Simulation summary

compound  space group  method  result
Bi<sub>2</sub>HfS<sub>5</sub>  Cmcm  r2SCAN shifted to the HSE06 gap + spin-orbit coupling  refractive index n (λ → ∞) 3.23; ion-clamped dielectric constant 10.4; index of refraction n for 589 nm light 3.99; long-wavelength birefringence 0.295; optical anisotropy Δn (589 nm) 0.635; E<sub>onset</sub> (direct absorption, α = 1/μm) 1.58 eV
NaYMnBr<sub>6</sub>  P-31c  r2SCAN+U+rVV10 shifted to the HSE06 gap  refractive index n (λ → ∞) 1.86; ion-clamped dielectric constant 3.44; index of refraction n for 589 nm light 1.90; long-wavelength birefringence 0.022; optical anisotropy Δn (589 nm) 0.025; reciprocal dispersive power 29
C<sub>5</sub>H<sub>5</sub>BBrF<sub>4</sub>N  C2/c  r2SCAN+rVV10 shifted to the HSE06 gap  refractive index n (λ → ∞) 1.63; ion-clamped dielectric constant 2.66; index of refraction n for 589 nm light 1.67; long-wavelength birefringence 0.346; optical anisotropy Δn (589 nm) 0.387; reciprocal dispersive power 26
C<sub>14</sub>H<sub>10</sub>N<sub>2</sub>  P2<sub>1</sub>/c  r2SCAN+rVV10 shifted to the HSE06 gap  refractive index n (λ → ∞) 2.00; ion-clamped dielectric constant 4.01; index of refraction n for 589 nm light 2.13; long-wavelength birefringence 0.707; optical anisotropy Δn (589 nm) 0.882; reciprocal dispersive power 9.3